DFT results

With DFT-PBEsol, we obtain for the $\mathrm{N_{i}}$-$\mathrm{Va_{Nb}}$ complex in niobium trialuminide (I4/mmm) (D0₂₂ phase) (remark: not checked against measurements) a formation energy relative to the most stable N site in the extreme Al-rich limit, where a native defect has zero formation energy of 0.00 eV, a formation energy relative to the most stable N site in the extreme Nb-rich limit, where a native defect has zero formation energy of 1.91 eV and a relative formation energy of N (most stable site = 0) at chemical potentials midway between the two limits of 0.37 eV.
Calculations on interstitial N next to a vacancy of Ti in TiSi2 (Cmcm) with RPBE (remark: not checked against measurements) yield a formation energy relative to the most stable N site in the extreme Ti-rich limit, where a native defect has zero formation energy of 1.94 eV, a formation energy relative to the most stable N site in the extreme Si-rich limit, where a native defect has zero formation energy of 0.00 eV and a relative formation energy of N (most stable site = 0) at chemical potentials midway between the two limits of 0.30 eV.
Calculations on the $\mathrm{N_{i}}$-$\mathrm{Va_{Al}}$ complex in Cu$_{2}$Al$_{3}$ (P$\bar{3}$m1) (vacancy on the 2d Al site, in a hole beside the vacant site) with RPBE (remark: not checked against measurements; a lower pair with a displaced host atom isn't counted; only metastable, as the same atoms are lower as a pair) yield a formation energy relative to the most stable N site in the extreme Cu-rich limit, where a native defect has zero formation energy of 1.03 eV, a formation energy relative to the most stable N site in the extreme Al-rich limit, where a native defect has zero formation energy of 1.50 eV and a relative formation energy of N (most stable site = 0) at chemical potentials midway between the two limits of 1.24 eV.
With DFT-PBEsol, we obtain for the $\mathrm{N_{i}}$-$\mathrm{Va_{Zr}}$ complex in dizirconium silicide (I4/mcm) (remark: not checked against measurements) a formation energy relative to the most stable N site in the extreme Zr-rich limit, where a native defect has zero formation energy of 4.94 eV, a formation energy relative to the most stable N site in the extreme Si-rich limit, where a native defect has zero formation energy of 2.82 eV and a relative formation energy of N (most stable site = 0) at chemical potentials midway between the two limits of 3.74 eV.